First-principles data

We ran r²SCAN on CuAlSeS (#9) and found that its mean Cu Bader volume is 14.5 Å³, its mean Al Bader volume is 5.8 Å³, its mean Se Bader volume is 31.6 Å³ and its mean S Bader volume is 27.7 Å³.

When Pb$_2$NiNpO$_8$ (#65) is calculated with r2SCAN+U, the mean Pb Bader volume is 13.8 Å³, the mean Ni Bader volume is 9.6 Å³, the mean Np Bader volume is 14.1 Å³ and the mean O Bader volume is 13.7 Å³.

When Y3BBi (Cmmm) is calculated with r2SCAN+rVV10, the mean Y Bader volume is 18.9 Å³, the mean B Bader volume is 23.7 Å³ and the mean Bi Bader volume is 48.1 Å³.

We ran r2SCAN+rVV10 on C$_2$H$_6$KN$_4$O$_4$P (#43) and found that its mean K Bader volume is 20.2 Å³, its mean C Bader volume is 4.1 Å³, its mean P Bader volume is 3.2 Å³, its mean O Bader volume is 16.9 Å³, its mean N Bader volume is 15.3 Å³ and its mean H Bader volume is 2.5 Å³.

We ran r2SCAN+rVV10 on CsInThCl$_6$ (#163) and found that its mean Cs Bader volume is 39.0 Å³, its mean In Bader volume is 32.4 Å³, its mean Th Bader volume is 20.2 Å³ and its mean Cl Bader volume is 36.9 Å³.

When Ta4Nb3W2 (C2/m) is calculated with r²SCAN, the mean Ta Bader volume is 17.6 Å³, the mean Nb Bader volume is 16.0 Å³ and the mean W Bader volume is 19.4 Å³.

When NiCr$_2$Te$_6$ (#162) is calculated with r2SCAN+rVV10, the mean Ni Bader volume is 12.5 Å³, the mean Cr Bader volume is 12.0 Å³ and the mean Te Bader volume is 32.1 Å³.

When CsNa$_2$Li$_4$B$_7$O$_{14}$ (#2) is calculated with r²SCAN, the mean Cs Bader volume is 37.3 Å³, the mean Na Bader volume is 8.5 Å³, the mean Li Bader volume is 3.1 Å³, the mean B Bader volume is 1.4 Å³ and the mean O Bader volume is 16.2 Å³.

When hexahydroborite (Ca[B(OH)$_4$]$_2$·2H$_2$O) is calculated with r2SCAN+rVV10, the mean Ca Bader volume is 11.6 Å³, the mean H Bader volume is 1.8 Å³, the mean B Bader volume is 1.2 Å³ and the mean O Bader volume is 15.8 Å³.

When NaLuMo$_2$O$_8$ (#82) is calculated with r²SCAN, the mean Na Bader volume is 7.8 Å³, the mean Lu Bader volume is 11.7 Å³, the mean Mo Bader volume is 9.5 Å³ and the mean O Bader volume is 13.6 Å³.

We ran r2SCAN+U+rVV10 on VOBr (#59) and found that its mean V Bader volume is 8.8 Å³, its mean O Bader volume is 12.2 Å³ and its mean Br Bader volume is 33.0 Å³.

When Mo2Sb2O11 (R-3m) is calculated with r2SCAN+rVV10, the mean Mo Bader volume is 10.9 Å³, the mean Sb Bader volume is 8.4 Å³ and the mean O Bader volume is 16.6 Å³.

When C3H7KN8O4 (P-1) is calculated with r2SCAN+rVV10, the mean K Bader volume is 19.6 Å³, the mean C Bader volume is 5.6 Å³, the mean O Bader volume is 18.6 Å³, the mean N Bader volume is 12.4 Å³ and the mean H Bader volume is 2.5 Å³.

We ran r²SCAN on Y4MgAuZn2 (R-3m) and found that its mean Y Bader volume is 18.2 Å³, its mean Mg Bader volume is 15.6 Å³, its mean Au Bader volume is 35.0 Å³ and its mean Zn Bader volume is 33.5 Å³.

When Ca$_2$NF (#227) is calculated with r²SCAN, the mean Ca Bader volume is 12.8 Å³, the mean N Bader volume is 19.3 Å³ and the mean F Bader volume is 16.3 Å³.

When Y$_{12}$Cu$_5$In (#71) is calculated with r²SCAN, the mean Y Bader volume is 22.5 Å³, the mean Cu Bader volume is 29.9 Å³ and the mean In Bader volume is 48.3 Å³.

When Sc$_6$SbAs$_5$ (#12) is calculated with r²SCAN, the mean Sc Bader volume is 11.3 Å³, the mean Sb Bader volume is 35.0 Å³ and the mean As Bader volume is 30.6 Å³.

We ran r²SCAN on SrNi$_2$Cu$_3$ (#63) and found that its mean Sr Bader volume is 18.8 Å³, its mean Ni Bader volume is 14.6 Å³ and its mean Cu Bader volume is 15.5 Å³.

We ran r²SCAN on Sr$_4$N$_2$BrCl (#10) and found that its mean Sr Bader volume is 19.1 Å³, its mean N Bader volume is 22.9 Å³, its mean Br Bader volume is 35.8 Å³ and its mean Cl Bader volume is 32.4 Å³.

When CsRbZn$_2$Sb$_2$ (#164) is calculated with r2SCAN+rVV10, the mean Cs Bader volume is 40.3 Å³, the mean Rb Bader volume is 30.1 Å³, the mean Zn Bader volume is 22.9 Å³ and the mean Sb Bader volume is 44.7 Å³.

When CaPt2Ge (Cmcm) is calculated with r²SCAN, the mean Ca Bader volume is 12.3 Å³, the mean Pt Bader volume is 23.1 Å³ and the mean Ge Bader volume is 14.2 Å³.

When KNaAsSe$_3$ (#63) is calculated with r2SCAN+rVV10, the mean K Bader volume is 21.9 Å³, the mean Na Bader volume is 9.7 Å³, the mean As Bader volume is 19.9 Å³ and the mean Se Bader volume is 39.5 Å³.

When Sr$_2$MgZn$_3$Sn$_4$ (#115) is calculated with r²SCAN, the mean Sr Bader volume is 21.0 Å³, the mean Mg Bader volume is 7.5 Å³, the mean Zn Bader volume is 20.3 Å³ and the mean Sn Bader volume is 35.2 Å³.

When MnTi3O8 (P63mc) is calculated with r2SCAN+U, the mean Mn Bader volume is 6.8 Å³, the mean Ti Bader volume is 6.9 Å³ and the mean O Bader volume is 13.1 Å³.